Relaxed structures from a DFT study of Al substituting for Si at the coincidence interface of tetragonal MoSi2(110) with Si-terminated 3C-SiC(111)

They can include metastable forms and reference structures, such as a clean host or a free molecule. Learned potentials proposed many of the starting structures, and made any amorphous part.

A periodic cell (AlC36Mo24Si83), relaxed in r2SCAN with the first 30 atoms held:
144
Lattice="9.0347 0 0 4.4959 7.8367 0 -0.4958 0.0552 24.0466" pbc="T T T"
Si 1.462 2.623 20.817
Si 4.448 2.596 20.824
Si 2.939 5.212 20.77
Si 4.48 7.847 20.835
Si 7.48 7.832 20.814
Si 10.461 7.825 20.773
Si 7.458 2.603 20.939
Si 5.952 5.205 20.933
Si 8.965 5.215 20.911
C 11.989 6.964 21.324
C 2.941 1.724 21.387
C 5.919 1.68 21.503
C 4.384 4.33 21.497
C 7.455 4.339 21.492
C 10.521 4.354 21.494
C 8.992 6.992 21.493
C 9.02 1.738 21.565
C 5.98 6.989 21.563
Si 11.907 6.914 23.203
Si 2.877 1.684 23.277
Si 9.576 2.962 23.502
Mo 2.838 4.301 23.549
Si 7.32 6.858 23.499
Mo 5.127 0.347 23.55
Mo 0.604 0.367 23.583
Si 7.329 1.659 23.645
Si 5.136 2.99 23.623
Si 5.071 5.556 23.643
Mo 7.377 4.29 23.733
Si 9.638 5.598 23.667
Si 2.207 0.946 1.709
Si 2.236 3.564 1.739
Si 4.484 7.496 1.713
Si 8.989 7.503 1.737
Si 6.726 0.924 1.772
Mo 4.472 2.257 1.781
Mo 8.998 2.262 1.811
Si 6.739 3.569 1.83
Si 4.437 4.875 1.773
Si 8.989 4.873 1.827
Mo 6.727 6.18 1.812
Mo 11.251 6.182 1.809
Mo 1.097 0.294 4.044
Mo 5.613 0.297 4.04
Si 3.358 1.605 4.018
Si 7.884 1.606 4.035
Si 5.59 2.898 4.031
Si 10.118 2.901 4.039
Mo 3.344 4.21 4.045
Si 5.609 5.526 4.035
Si 10.138 5.53 4.032
Si 7.845 6.821 4.036
Si 12.368 6.822 4.041
Mo 7.864 4.214 4.069
Si 2.208 0.934 6.291
Si 6.742 0.94 6.292
Mo 4.483 2.246 6.279
Mo 9 2.248 6.304
Si 2.225 3.56 6.318
Si 6.749 3.562 6.32
Si 4.463 4.854 6.308
Si 8.986 4.854 6.322
Mo 6.727 6.163 6.307
Mo 11.247 6.168 6.29
Si 4.475 7.472 6.31
Si 8.993 7.474 6.286
Mo 5.629 0.283 8.497
Si 3.346 1.585 8.508
Mo 3.322 4.194 8.523
Mo 1.083 0.284 8.565
Si 7.893 1.593 8.575
Si 5.603 2.914 8.552
Si 10.107 2.879 8.629
Mo 7.884 4.191 8.602
Si 5.613 5.514 8.621
Si 10.134 5.516 8.607
Si 7.854 6.806 8.556
Si 12.374 6.789 8.607
Mo 4.491 2.203 10.619
Si 6.695 0.924 10.741
Si 9.002 7.49 10.73
Si 2.276 0.925 10.761
Si 2.271 3.543 10.843
Si 6.714 3.533 10.847
Mo 6.763 6.208 10.795
Mo 11.223 6.195 10.759
Mo 9.025 2.201 10.932
Si 4.488 7.419 10.895
Al 4.485 4.831 10.96
Si 9.009 4.885 10.968
Si 4.457 2.581 13.111
Si 2.9 5.268 13.198
Si 6.024 5.296 13.224
Si 7.402 7.767 13.195
Si 10.49 7.799 13.188
Si -0.038 0.049 13.34
Si 1.414 2.638 13.252
Si 7.501 2.664 13.277
Si 8.968 5.192 13.291
C 2.935 1.718 13.808
C 5.987 1.733 13.828
C 4.464 4.365 13.777
C 8.959 6.964 13.844
C 10.485 4.358 13.934
C 11.99 6.99 13.923
C 8.976 1.777 13.975
C 7.462 4.372 13.965
C 5.928 6.992 13.981
Si 2.948 1.734 15.723
Si 5.98 1.743 15.749
Si 4.463 4.362 15.724
Si 8.98 1.762 15.848
Si 7.464 4.359 15.822
Si 10.478 4.352 15.797
Si 5.949 6.978 15.835
Si 8.96 6.968 15.76
Si 11.983 6.977 15.808
C 1.462 0.887 16.439
C 4.46 0.876 16.372
C 7.474 0.88 16.442
C 2.963 3.473 16.377
C 5.955 3.482 16.419
C 4.449 6.087 16.43
C 7.464 6.1 16.448
C 10.465 6.099 16.407
C 8.97 3.499 16.473
Si 1.462 0.878 18.312
Si 4.462 0.87 18.272
Si 7.477 0.873 18.323
Si 2.957 3.476 18.274
Si 5.961 3.48 18.331
Si 4.451 6.089 18.314
Si 7.46 6.082 18.342
Si 10.462 6.091 18.294
Si 8.96 3.489 18.356
C 1.443 2.619 18.941
C 4.456 2.604 18.933
C 2.938 5.214 18.896
C 4.462 7.842 18.945
C 7.46 7.827 18.937
C 10.458 7.833 18.901
C 7.463 2.594 19.006
C 5.941 5.224 18.998
C 8.974 5.229 18.996

A periodic cell (AlC36Mo24Si83), relaxed in r2SCAN with the first 30 atoms held:
144
Lattice="9.0347 0 0 4.4959 7.8367 0 -0.4958 0.0552 24.0466" pbc="T T T"
Si 1.462 2.623 20.817
Si 4.448 2.596 20.824
Si 2.939 5.212 20.77
Si 4.48 7.847 20.835
Si 7.48 7.832 20.814
Si 10.461 7.825 20.773
Si 7.458 2.603 20.939
Si 5.952 5.205 20.933
Si 8.965 5.215 20.911
C 11.989 6.964 21.324
C 2.941 1.724 21.387
C 5.919 1.68 21.503
C 4.384 4.33 21.497
C 7.455 4.339 21.492
C 10.521 4.354 21.494
C 8.992 6.992 21.493
C 9.02 1.738 21.565
C 5.98 6.989 21.563
Si 11.907 6.914 23.203
Si 2.877 1.684 23.277
Si 9.576 2.962 23.502
Mo 2.838 4.301 23.549
Si 7.32 6.858 23.499
Mo 5.127 0.347 23.55
Mo 0.604 0.367 23.583
Si 7.329 1.659 23.645
Si 5.136 2.99 23.623
Si 5.071 5.556 23.643
Mo 7.377 4.29 23.733
Si 9.638 5.598 23.667
Si 2.203 0.959 1.706
Si 2.23 3.578 1.738
Si 4.478 7.509 1.711
Si 8.983 7.516 1.736
Si 6.721 0.938 1.772
Mo 4.466 2.271 1.778
Mo 8.992 2.275 1.81
Si 6.733 3.583 1.83
Si 4.431 4.889 1.771
Si 8.984 4.887 1.826
Mo 6.722 6.193 1.809
Mo 11.245 6.197 1.806
Mo 1.086 0.321 4.037
Mo 5.603 0.323 4.037
Si 3.348 1.631 4.016
Si 7.872 1.633 4.035
Si 5.58 2.924 4.028
Si 10.106 2.928 4.036
Mo 3.334 4.236 4.039
Si 5.598 5.552 4.032
Si 10.126 5.556 4.03
Si 7.836 6.848 4.032
Si 12.356 6.848 4.036
Mo 7.853 4.24 4.064
Si 2.191 0.972 6.283
Si 6.726 0.979 6.297
Mo 4.468 2.286 6.275
Mo 8.983 2.285 6.301
Si 2.206 3.598 6.302
Si 6.736 3.6 6.315
Si 4.447 4.893 6.302
Si 8.971 4.893 6.328
Mo 6.712 6.204 6.295
Mo 11.23 6.206 6.28
Si 4.459 7.513 6.299
Si 8.978 7.512 6.287
Mo 1.06 0.328 8.544
Mo 5.604 0.328 8.504
Si 3.321 1.636 8.492
Mo 3.309 4.253 8.518
Si 7.872 1.655 8.604
Si 10.089 2.926 8.633
Si 5.598 2.953 8.553
Mo 7.875 4.257 8.572
Si 5.605 5.559 8.585
Si 10.116 5.56 8.608
Si 7.833 6.86 8.564
Si 12.345 6.856 8.578
Mo 4.431 2.295 10.604
Si 2.251 0.981 10.738
Si 4.455 4.89 10.747
Si 6.649 0.987 10.754
Mo 11.236 6.215 10.753
Mo 6.707 6.298 10.788
Si 8.969 7.553 10.751
Mo 9.035 2.218 10.939
Si 2.234 3.59 10.862
Al 6.687 3.598 10.934
Si 4.456 7.471 10.879
Si 8.965 4.944 10.978
Si 4.474 2.567 13.116
Si 2.929 5.225 13.198
Si 6.024 5.253 13.225
Si 7.415 7.735 13.192
Si 10.499 7.774 13.204
Si 1.429 2.614 13.254
Si 7.526 2.625 13.291
Si 8.981 5.169 13.304
Si 4.475 7.851 13.337
C 2.95 1.688 13.803
C 5.998 1.705 13.841
C 4.475 4.337 13.806
C 10.5 4.334 13.935
C 8.97 6.938 13.86
C 12.004 6.957 13.913
C 8.997 1.739 13.978
C 7.477 4.344 13.972
C 5.942 6.956 13.979
Si 2.957 1.713 15.722
Si 4.47 4.338 15.732
Si 5.986 1.722 15.755
Si 7.471 4.338 15.827
Si 10.488 4.332 15.799
Si 8.967 6.948 15.767
Si 5.958 6.953 15.836
Si 11.994 6.953 15.807
Si 8.992 1.738 15.85
C 1.472 0.864 16.44
C 4.466 0.857 16.379
C 7.483 0.859 16.441
C 2.969 3.451 16.383
C 5.964 3.461 16.427
C 4.457 6.067 16.435
C 10.474 6.08 16.41
C 8.979 3.478 16.472
C 7.471 6.079 16.454
Si 1.468 0.866 18.312
Si 4.466 0.859 18.275
Si 7.482 0.861 18.323
Si 2.96 3.463 18.276
Si 5.966 3.468 18.334
Si 4.456 6.078 18.316
Si 7.464 6.071 18.345
Si 10.467 6.079 18.295
Si 8.965 3.476 18.356
C 1.447 2.608 18.943
C 4.46 2.594 18.936
C 2.942 5.203 18.898
C 4.467 7.832 18.947
C 7.464 7.816 18.939
C 10.463 7.823 18.902
C 7.467 2.583 19.008
C 5.945 5.213 19.001
C 8.979 5.218 18.997

A periodic cell (AlC36Mo24Si83), relaxed in r2SCAN with the first 30 atoms held:
144
Lattice="9.0347 0 0 4.4959 7.8367 0 -0.4958 0.0552 24.0466" pbc="T T T"
Si 1.462 2.623 20.817
Si 4.448 2.596 20.824
Si 2.939 5.212 20.77
Si 4.48 7.847 20.835
Si 7.48 7.832 20.814
Si 10.461 7.825 20.773
Si 7.458 2.603 20.939
Si 5.952 5.205 20.933
Si 8.965 5.215 20.911
C 11.989 6.964 21.324
C 2.941 1.724 21.387
C 5.919 1.68 21.503
C 4.384 4.33 21.497
C 7.455 4.339 21.492
C 10.521 4.354 21.494
C 8.992 6.992 21.493
C 9.02 1.738 21.565
C 5.98 6.989 21.563
Si 11.907 6.914 23.203
Si 2.877 1.684 23.277
Si 9.576 2.962 23.502
Mo 2.838 4.301 23.549
Si 7.32 6.858 23.499
Mo 5.127 0.347 23.55
Mo 0.604 0.367 23.583
Si 7.329 1.659 23.645
Si 5.136 2.99 23.623
Si 5.071 5.556 23.643
Mo 7.377 4.29 23.733
Si 9.638 5.598 23.667
Si 2.206 0.95 1.707
Si 2.233 3.569 1.737
Si 4.482 7.5 1.712
Si 8.987 7.507 1.736
Si 6.724 0.929 1.772
Mo 4.47 2.261 1.779
Mo 8.996 2.266 1.81
Si 6.737 3.574 1.83
Si 4.435 4.879 1.771
Si 8.988 4.877 1.826
Mo 6.726 6.184 1.81
Mo 11.249 6.187 1.807
Mo 1.094 0.303 4.041
Mo 5.61 0.305 4.038
Si 3.354 1.612 4.017
Si 7.88 1.614 4.035
Si 5.586 2.905 4.029
Si 10.113 2.909 4.036
Mo 3.34 4.218 4.04
Si 5.606 5.535 4.032
Si 10.133 5.538 4.031
Si 7.843 6.83 4.033
Si 12.362 6.83 4.037
Mo 7.86 4.222 4.067
Si 2.206 0.947 6.293
Si 6.735 0.951 6.3
Mo 4.476 2.259 6.274
Mo 8.995 2.26 6.302
Si 2.216 3.57 6.302
Si 6.747 3.574 6.312
Si 4.455 4.865 6.295
Si 8.982 4.867 6.33
Mo 6.725 6.177 6.303
Mo 11.239 6.179 6.285
Si 4.471 7.487 6.298
Si 8.987 7.486 6.29
Mo 5.63 0.309 8.493
Si 3.352 1.594 8.519
Si 5.614 2.922 8.534
Mo 3.322 4.213 8.505
Mo 1.075 0.299 8.562
Si 7.886 1.61 8.583
Si 10.101 2.893 8.631
Mo 7.875 4.205 8.602
Si 5.602 5.529 8.565
Si 10.123 5.539 8.626
Si 7.847 6.819 8.583
Si 12.362 6.817 8.577
Mo 4.473 2.323 10.62
Si 2.271 0.933 10.746
Si 6.662 0.922 10.749
Si 4.463 4.859 10.744
Mo 11.292 6.144 10.752
Mo 6.671 6.155 10.779
Mo 9.016 2.196 10.949
Si 2.259 3.556 10.864
Si 6.69 3.558 10.882
Si 4.468 7.436 10.883
Al 8.984 7.492 10.852
Si 8.984 4.911 10.973
Si 4.464 2.578 13.122
Si 2.926 5.241 13.19
Si 6.013 5.265 13.214
Si 7.402 7.761 13.215
Si 10.505 7.809 13.212
Si 1.425 2.629 13.256
Si 7.496 2.662 13.278
Si 8.974 5.171 13.302
Si 4.466 7.866 13.33
C 2.94 1.706 13.817
C 4.468 4.349 13.806
C 8.968 6.953 13.838
C 5.992 1.732 13.851
C 10.496 4.348 13.935
C 11.998 6.974 13.914
C 8.979 1.763 13.956
C 7.465 4.367 13.974
C 5.932 6.972 13.977
Si 2.952 1.728 15.729
Si 4.466 4.351 15.731
Si 5.984 1.741 15.76
Si 8.983 1.753 15.842
Si 10.485 4.343 15.799
Si 7.467 4.353 15.826
Si 5.951 6.967 15.834
Si 8.964 6.962 15.764
Si 11.989 6.967 15.805
C 1.463 0.878 16.436
C 4.463 0.87 16.377
C 7.479 0.872 16.44
C 2.965 3.465 16.385
C 5.96 3.477 16.431
C 4.452 6.08 16.433
C 10.469 6.092 16.405
C 8.974 3.49 16.47
C 7.467 6.094 16.45
Si 1.463 0.874 18.311
Si 4.464 0.866 18.275
Si 7.481 0.869 18.323
Si 2.958 3.471 18.278
Si 5.964 3.477 18.336
Si 4.453 6.085 18.316
Si 7.462 6.079 18.343
Si 10.464 6.087 18.294
Si 8.963 3.483 18.355
C 1.445 2.615 18.942
C 4.458 2.601 18.936
C 2.94 5.21 18.897
C 4.464 7.838 18.946
C 7.461 7.824 18.937
C 10.461 7.83 18.9
C 7.465 2.59 19.008
C 5.943 5.221 19
C 8.976 5.225 18.994

A periodic cell (AlC36Mo24Si83), relaxed in r2SCAN with the first 30 atoms held:
144
Lattice="9.0347 0 0 4.4959 7.8367 0 -0.4958 0.0552 24.0466" pbc="T T T"
Si 1.462 2.623 20.817
Si 4.448 2.596 20.824
Si 2.939 5.212 20.77
Si 4.48 7.847 20.835
Si 7.48 7.832 20.814
Si 10.461 7.825 20.773
Si 7.458 2.603 20.939
Si 5.952 5.205 20.933
Si 8.965 5.215 20.911
C 11.989 6.964 21.324
C 2.941 1.724 21.387
C 5.919 1.68 21.503
C 4.384 4.33 21.497
C 7.455 4.339 21.492
C 10.521 4.354 21.494
C 8.992 6.992 21.493
C 9.02 1.738 21.565
C 5.98 6.989 21.563
Si 11.907 6.914 23.203
Si 2.877 1.684 23.277
Si 9.576 2.962 23.502
Mo 2.838 4.301 23.549
Si 7.32 6.858 23.499
Mo 5.127 0.347 23.55
Mo 0.604 0.367 23.583
Si 7.329 1.659 23.645
Si 5.136 2.99 23.623
Si 5.071 5.556 23.643
Mo 7.377 4.29 23.733
Si 9.638 5.598 23.667
Si 2.206 0.959 1.707
Si 2.233 3.578 1.738
Si 4.482 7.509 1.712
Si 8.987 7.516 1.736
Si 6.724 0.938 1.772
Mo 4.47 2.27 1.778
Mo 8.996 2.275 1.809
Si 6.736 3.583 1.83
Si 4.435 4.888 1.771
Si 8.988 4.887 1.825
Mo 6.726 6.193 1.809
Mo 11.249 6.196 1.806
Mo 1.094 0.32 4.038
Mo 5.609 0.322 4.037
Si 3.354 1.629 4.017
Si 7.88 1.631 4.034
Si 5.585 2.922 4.029
Si 10.114 2.926 4.036
Mo 3.34 4.235 4.04
Si 5.606 5.553 4.032
Si 10.133 5.555 4.03
Si 7.843 6.848 4.032
Si 12.364 6.848 4.037
Mo 7.861 4.239 4.064
Si 2.205 0.972 6.292
Si 6.735 0.976 6.292
Mo 4.475 2.284 6.276
Mo 8.994 2.286 6.3
Si 2.215 3.594 6.307
Si 6.748 3.601 6.308
Si 4.456 4.892 6.296
Si 8.981 4.892 6.325
Mo 6.724 6.202 6.295
Mo 11.238 6.205 6.281
Si 4.47 7.512 6.308
Si 8.985 7.511 6.293
Mo 1.067 0.317 8.535
Mo 5.62 0.329 8.505
Si 3.337 1.636 8.53
Si 5.619 2.956 8.52
Mo 3.323 4.255 8.516
Si 7.887 1.645 8.585
Si 10.098 2.913 8.648
Mo 7.873 4.249 8.583
Si 5.606 5.562 8.573
Si 10.124 5.561 8.605
Si 7.835 6.865 8.584
Si 12.361 6.856 8.58
Mo 4.511 2.342 10.604
Si 6.681 0.983 10.743
Si 8.99 7.565 10.747
Si 2.268 3.597 10.839
Si 4.471 4.902 10.755
Mo 6.71 6.174 10.796
Mo 11.25 6.219 10.751
Al 2.268 1.001 10.857
Mo 8.946 2.269 10.93
Si 6.704 3.599 10.872
Si 4.494 7.483 10.881
Si 8.993 4.939 10.978
Si 4.464 2.569 13.112
Si 2.919 5.225 13.193
Si 6.015 5.251 13.224
Si 7.399 7.708 13.213
Si 10.488 7.777 13.202
Si 1.4 2.606 13.252
Si 7.506 2.641 13.277
Si 8.97 5.164 13.302
Si 4.466 7.848 13.343
C 2.935 1.682 13.787
C 5.987 1.709 13.832
C 4.464 4.335 13.803
C 10.491 4.327 13.928
C 8.964 6.933 13.862
C 11.991 6.955 13.911
C 8.974 1.739 13.978
C 7.466 4.346 13.975
C 5.925 6.947 14
Si 2.947 1.709 15.717
Si 4.462 4.338 15.731
Si 5.979 1.723 15.75
Si 8.98 1.738 15.85
Si 7.465 4.339 15.827
Si 10.481 4.328 15.795
Si 5.948 6.949 15.845
Si 8.961 6.945 15.768
Si 11.985 6.952 15.807
C 1.462 0.864 16.44
C 4.459 0.857 16.373
C 7.473 0.858 16.441
C 2.962 3.448 16.378
C 5.957 3.461 16.425
C 4.446 6.064 16.439
C 10.467 6.076 16.408
C 8.972 3.477 16.473
C 7.465 6.078 16.459
Si 1.463 0.866 18.312
Si 4.461 0.859 18.273
Si 7.477 0.86 18.323
Si 2.956 3.461 18.275
Si 5.962 3.468 18.333
Si 4.45 6.076 18.318
Si 7.46 6.07 18.346
Si 10.463 6.077 18.294
Si 8.961 3.476 18.355
C 1.443 2.607 18.943
C 4.456 2.593 18.935
C 2.937 5.201 18.899
C 4.462 7.831 18.947
C 7.46 7.816 18.939
C 10.458 7.822 18.9
C 7.463 2.583 19.008
C 5.941 5.213 19.001
C 8.975 5.217 18.997

A periodic cell (AlC36Mo24Si83), relaxed in r2SCAN with the first 30 atoms held:
144
Lattice="9.0347 0 0 4.4959 7.8367 0 -0.4958 0.0552 24.0466" pbc="T T T"
Si 1.462 2.623 20.817
Si 4.448 2.596 20.824
Si 2.939 5.212 20.77
Si 4.48 7.847 20.835
Si 7.48 7.832 20.814
Si 10.461 7.825 20.773
Si 7.458 2.603 20.939
Si 5.952 5.205 20.933
Si 8.965 5.215 20.911
C 11.989 6.964 21.324
C 2.941 1.724 21.387
C 5.919 1.68 21.503
C 4.384 4.33 21.497
C 7.455 4.339 21.492
C 10.521 4.354 21.494
C 8.992 6.992 21.493
C 9.02 1.738 21.565
C 5.98 6.989 21.563
Si 11.907 6.914 23.203
Si 2.877 1.684 23.277
Si 9.576 2.962 23.502
Mo 2.838 4.301 23.549
Si 7.32 6.858 23.499
Mo 5.127 0.347 23.55
Mo 0.604 0.367 23.583
Si 7.329 1.659 23.645
Si 5.136 2.99 23.623
Si 5.071 5.556 23.643
Mo 7.377 4.29 23.733
Si 9.638 5.598 23.667
Si 2.209 0.954 1.706
Si 2.236 3.573 1.737
Si 4.485 7.505 1.713
Si 8.99 7.512 1.736
Si 6.728 0.933 1.771
Mo 4.473 2.266 1.779
Mo 8.999 2.271 1.81
Si 6.74 3.579 1.83
Si 4.438 4.883 1.771
Si 8.991 4.882 1.825
Mo 6.729 6.189 1.809
Mo 11.252 6.192 1.806
Mo 1.099 0.312 4.04
Mo 5.616 0.313 4.037
Si 3.36 1.621 4.017
Si 7.887 1.623 4.034
Si 5.592 2.914 4.029
Si 10.12 2.918 4.036
Mo 3.347 4.227 4.04
Si 5.612 5.544 4.031
Si 10.139 5.547 4.03
Si 7.848 6.839 4.031
Si 12.369 6.839 4.037
Mo 7.867 4.23 4.066
Si 2.215 0.96 6.294
Si 6.744 0.965 6.29
Mo 4.485 2.271 6.274
Mo 9.004 2.274 6.306
Si 2.225 3.583 6.303
Si 6.756 3.589 6.311
Si 4.465 4.879 6.301
Si 8.992 4.881 6.328
Mo 6.733 6.191 6.296
Mo 11.248 6.192 6.285
Si 4.48 7.5 6.3
Si 8.996 7.499 6.286
Mo 5.628 0.313 8.492
Si 3.348 1.633 8.524
Si 5.63 2.934 8.529
Mo 3.353 4.239 8.504
Mo 1.093 0.305 8.559
Si 7.9 1.628 8.586
Si 10.102 2.907 8.639
Mo 7.882 4.236 8.595
Si 5.616 5.548 8.572
Si 10.148 5.533 8.629
Si 7.861 6.839 8.559
Si 12.37 6.841 8.576
Mo 4.528 2.265 10.613
Si 6.7 0.963 10.732
Si 4.465 4.867 10.748
Si 9.005 7.528 10.744
Si 2.287 0.955 10.763
Mo 6.72 6.205 10.787
Mo 11.258 6.252 10.753
Mo 8.983 2.199 10.941
Al 2.251 3.581 10.927
Si 6.711 3.573 10.875
Si 4.484 7.439 10.89
Si 9.005 4.922 10.985
Si 4.443 2.577 13.115
Si 2.91 5.233 13.201
Si 6.004 5.257 13.221
Si 7.393 7.751 13.207
Si 10.482 7.783 13.191
Si 1.401 2.612 13.273
Si 7.482 2.65 13.275
Si 8.957 5.176 13.308
Si 4.446 7.849 13.329
C 2.929 1.697 13.82
C 5.974 1.714 13.83
C 4.458 4.344 13.81
C 10.477 4.34 13.939
C 8.951 6.948 13.853
C 11.978 6.962 13.919
C 8.958 1.746 13.959
C 7.454 4.354 13.973
C 5.919 6.964 13.975
Si 2.945 1.719 15.729
Si 4.458 4.344 15.734
Si 5.972 1.728 15.75
Si 8.971 1.743 15.842
Si 7.457 4.344 15.827
Si 10.474 4.337 15.803
Si 5.941 6.959 15.832
Si 8.954 6.955 15.766
Si 11.976 6.957 15.808
C 1.454 0.871 16.436
C 4.455 0.863 16.379
C 7.468 0.864 16.439
C 2.957 3.458 16.385
C 5.952 3.466 16.428
C 4.443 6.073 16.435
C 10.458 6.084 16.412
C 8.965 3.48 16.471
C 7.457 6.086 16.451
Si 1.458 0.869 18.31
Si 4.459 0.862 18.275
Si 7.474 0.864 18.322
Si 2.953 3.467 18.278
Si 5.959 3.471 18.335
Si 4.448 6.081 18.316
Si 7.456 6.074 18.343
Si 10.459 6.082 18.296
Si 8.957 3.478 18.355
C 1.44 2.61 18.942
C 4.453 2.597 18.937
C 2.935 5.206 18.899
C 4.459 7.835 18.946
C 7.457 7.82 18.937
C 10.456 7.825 18.902
C 7.46 2.585 19.008
C 5.939 5.216 19
C 8.971 5.22 18.996

A periodic cell (AlC36Mo24Si83), relaxed in r2SCAN with the first 30 atoms held:
144
Lattice="9.0347 0 0 4.4959 7.8367 0 -0.4958 0.0552 24.0466" pbc="T T T"
Si 1.462 2.623 20.817
Si 4.448 2.596 20.824
Si 2.939 5.212 20.77
Si 4.48 7.847 20.835
Si 7.48 7.832 20.814
Si 10.461 7.825 20.773
Si 7.458 2.603 20.939
Si 5.952 5.205 20.933
Si 8.965 5.215 20.911
C 11.989 6.964 21.324
C 2.941 1.724 21.387
C 5.919 1.68 21.503
C 4.384 4.33 21.497
C 7.455 4.339 21.492
C 10.521 4.354 21.494
C 8.992 6.992 21.493
C 9.02 1.738 21.565
C 5.98 6.989 21.563
Si 11.907 6.914 23.203
Si 2.877 1.684 23.277
Si 9.576 2.962 23.502
Mo 2.838 4.301 23.549
Si 7.32 6.858 23.499
Mo 5.127 0.347 23.55
Mo 0.604 0.367 23.583
Si 7.329 1.659 23.645
Si 5.136 2.99 23.623
Si 5.071 5.556 23.643
Mo 7.377 4.29 23.733
Si 9.638 5.598 23.667
Si 2.203 0.959 1.706
Si 2.23 3.579 1.736
Si 4.479 7.51 1.711
Si 8.984 7.517 1.735
Si 6.722 0.939 1.771
Mo 4.467 2.272 1.778
Mo 8.993 2.276 1.809
Si 6.734 3.584 1.829
Si 4.432 4.889 1.77
Si 8.985 4.888 1.825
Mo 6.723 6.194 1.808
Mo 11.246 6.197 1.806
Mo 1.087 0.322 4.039
Mo 5.604 0.324 4.036
Si 3.349 1.631 4.014
Si 7.874 1.633 4.033
Si 5.581 2.925 4.027
Si 10.107 2.928 4.035
Mo 3.335 4.238 4.037
Si 5.6 5.554 4.03
Si 10.128 5.558 4.03
Si 7.838 6.849 4.031
Si 12.358 6.849 4.036
Mo 7.855 4.241 4.064
Si 2.195 0.973 6.285
Si 6.728 0.979 6.292
Mo 4.468 2.289 6.27
Mo 8.985 2.288 6.303
Si 2.209 3.599 6.299
Si 6.738 3.602 6.315
Si 4.449 4.894 6.295
Si 8.973 4.895 6.321
Mo 6.715 6.205 6.295
Mo 11.232 6.207 6.282
Si 4.46 7.514 6.304
Si 8.979 7.515 6.293
Mo 5.591 0.328 8.483
Si 3.326 1.641 8.5
Si 5.606 2.938 8.539
Mo 3.317 4.257 8.501
Mo 1.068 0.325 8.557
Si 7.879 1.652 8.592
Si 10.096 2.931 8.626
Mo 7.861 4.254 8.598
Si 5.593 5.568 8.567
Si 10.12 5.561 8.609
Si 7.84 6.859 8.564
Si 12.336 6.87 8.6
Mo 4.431 2.352 10.608
Si 2.266 0.975 10.749
Si 4.454 4.907 10.748
Al 6.7 1.004 10.828
Mo 6.711 6.235 10.789
Mo 11.247 6.18 10.761
Si 9.008 7.574 10.754
Mo 9.063 2.262 10.918
Si 2.251 3.604 10.856
Si 6.682 3.604 10.852
Si 4.463 7.482 10.883
Si 8.986 4.949 10.982
Si 4.461 2.566 13.114
Si 1.416 2.608 13.249
Si 2.921 5.224 13.198
Si 6.019 5.251 13.221
Si 7.412 7.729 13.202
Si 10.492 7.745 13.209
Si 7.519 2.629 13.274
Si 8.975 5.161 13.305
Si 4.466 7.852 13.357
C 2.943 1.684 13.802
C 5.994 1.699 13.815
C 4.471 4.334 13.8
C 10.494 4.327 13.938
C 8.961 6.927 13.871
C 12.002 6.949 13.93
C 8.985 1.742 13.985
C 7.467 4.338 13.965
C 5.936 6.953 13.983
Si 2.954 1.71 15.72
Si 5.986 1.717 15.746
Si 4.468 4.337 15.73
Si 7.468 4.334 15.823
Si 10.485 4.329 15.8
Si 8.963 6.942 15.771
Si 11.991 6.949 15.815
Si 5.954 6.951 15.839
Si 8.986 1.738 15.854
C 1.468 0.863 16.441
C 4.465 0.855 16.374
C 7.479 0.857 16.443
C 2.967 3.449 16.381
C 5.961 3.456 16.422
C 4.455 6.063 16.439
C 10.47 6.076 16.414
C 8.975 3.477 16.475
C 7.467 6.074 16.455
Si 1.466 0.865 18.312
Si 4.465 0.858 18.273
Si 7.48 0.86 18.324
Si 2.959 3.462 18.276
Si 5.965 3.466 18.332
Si 4.455 6.076 18.318
Si 7.462 6.068 18.345
Si 10.465 6.077 18.297
Si 8.963 3.476 18.356
C 1.446 2.607 18.942
C 4.459 2.593 18.935
C 2.941 5.201 18.899
C 4.465 7.83 18.947
C 7.463 7.815 18.938
C 10.461 7.822 18.902
C 7.465 2.582 19.008
C 5.944 5.211 19.001
C 8.977 5.217 18.998
